Calculated properties

With r²SCAN+U, we obtain for Na2CeVO4 (space group #10) an electron DOS mass mde of 18 m_0, a Nc at 300 K of 1.9e+21 cm⁻³, a splitting between the lowest CB and the next like-spin CB of 0.03 eV, an effective mass of holes of 12 m_0, a m*_DOS,h of 9.6 m_0 and a valence-band effective DOS at 300 K of 7.4e+20 cm⁻³. With r²SCAN, we obtain for AlVO4 (space group #13) an electron DOS mass mde of 2.8 m_0, a Nc at 300 K of 1.2e+20 cm⁻³, a spacing of the two lowest CBs of 0.33 eV, an effective mass of holes of 1.2 m_0, a m*_DOS,h of 2.1 m_0 and a valence-band effective DOS at 300 K of 7.8e+19 cm⁻³. Calculations on Gd2MgCoO6 (space group R-3) with r²SCAN+U yield an electron DOS mass mde of 9.5 m_0, a Nc at 300 K of 7.4e+20 cm⁻³, a splitting between the lowest CB and the next like-spin CB of 0.42 eV, an effective mass of holes of 1.6 m_0, a m*_DOS,h of 2.1 m_0 and a valence-band effective DOS at 300 K of 7.8e+19 cm⁻³. With r²SCAN+rVV10, we obtain for MnPt3O8 (space group R-3m) an electron DOS mass mde of 5.9 m_0, a Nc at 300 K of 3.6e+20 cm⁻³, a splitting between the lowest CB and the next like-spin CB of 0.02 eV, an effective mass of holes of 5.2 m_0, a m*_DOS,h of 7.4 m_0 and a valence-band effective DOS at 300 K of 5e+20 cm⁻³.